Calculated properties

| formula | system | functional | remark | shortest bond length Zr-O [Å] | longest bond length Zr-O [Å] | bond length Zr-F (to the adsorbate) [Å] |
|---|---|---|---|---|---|---|
| clean monoclinic ZrO₂(1̄11) surface | surface Zr atom (bonded to 6 O, and to F of the adsorbate; 1.3 Å below the adsorbate-free surface's top heavy atom) beside reacted HF (split into F (on Zr) and H (on O)), coverage 0.75 × 10¹⁴ cm⁻² | r2SCAN+rVV10 | other products may be lower | 2.05 | 2.26 | 2.05 |